DFT results

According to DFT-LDA, a neutral interstitial hydrogen atom in NiCoSi4 [P4/mmm] (24 atoms/cell) has an electronic density of states near the Fermi level (within about 0.4 eV) of 0.168 states/eV per atom. At the DFT (PBE) level, Al substituting for Ge in WGeSi [I4mm] (1 in 9) shows an a-axis lattice constant of 3.282 Å, a c-axis length of 8.100 Å, an average distance from the impurity site to the 10 nearest atoms of 2.690 Å and a lattice volume change on a per-atom basis of -0.103 %.